Simulation summary

compound & symmetry & case & method & result \\
\hline
FeSi$_5$ & I4/mcm & - & HSE12 & mean atomic volume 12.7 Å³ per atom \\
BaPdAgBiSb & Pma2 & at 6 GPa & GGA-PBEsol & average DOS within approximately ±0.4 eV of the Fermi level 0.362 states/eV per atom \\